Computed values

Compound & Case & Method & Remark & Layer-resolved density of states at E$_{F}$ for cation layer 1 [per eV per cation] & Layer-resolved density of states at E$_{F}$ for cation layer 2 [per eV per cation] & Layer-resolved density of states at E$_{F}$ for cation layer 3 [per eV per cation] & Layer-resolved density of states at E$_{F}$ for cation layer 4 [per eV per cation] & Layer-resolved density of states at E$_{F}$ for cation layer 5 [per eV per cation] & Layer-resolved density of states at E$_{F}$ for cation layer 6 [per eV per cation] \\
\hline
metal-ferroelectric-metal stack of (001)-oriented P4mm PbZr$_{0.5}$Ti$_{0.5}$O$_{3}$ and V(001) electrodes at zero bias & 17 cation planes thick, ending in (Zr,Ti)O2, ordered alloy, bcc V strained to fit the film, abrupt single-domain model, planes counted from the interface that the polarization points away from & r²SCAN+rVV10 & not checked against measurements; the electrode is strained by up to 5.3% & 0.19 & 0.0043 & 0.026 & 0.00099 & 0.030 & 0.0015 \\
MFM capacitor at V = 0 (film: Pca21 Hf$_{0.5}$Zr$_{0.5}$O$_{2}$ (001), both electrodes: TaN (111) with Ta termination) & 8 cation planes thick, ordered alloy, rock-salt TaN strained to fit the film, abrupt single-domain model, polarization counted from cubic fluorite, with 1/2 H added for each outermost cation at its top interface, polarized toward the top interface, planes counted from the interface that the polarization points away from & r²SCAN+rVV10 & not checked against measurements; an electrode reconstructed & 0.28 & 0.014 & 0.0014 & 0.00018 & 0.00031 & 0.0037 \\
shorted MIM capacitor with a wurtzite Al$_{0.67}$Sc$_{0.33}$N(0001) dielectric and W(110) electrodes & 8 cation planes thick, ordered alloy with zigzag chains of the rarer cation, bcc W strained to fit the film, abrupt single-domain model, with 1/3 N added for each outermost cation at its top interface, polarized toward the top interface, planes counted from the interface that the polarization points away from & r²SCAN+rVV10 & not checked against measurements & 0.047 & 0.0046 & 0.00058 & 8e-05 & 9.1e-05 & 0.00053 \\
a shorted capacitor of wurtzite Ga0.67Sc0.33N (0001) between N-ended HfN(111) electrodes & 8 cation planes thick, ordered alloy with zigzag chains of the rarer cation, rock-salt HfN strained to fit the film, abrupt single-domain model, planes counted from the interface that the polarization points away from & r²SCAN+rVV10 & not checked against measurements; an electrode reconstructed & 6.4e-05 & 1.4e-05 & 3.8e-06 & 4.4e-06 & 1.6e-05 & 0.00015 \\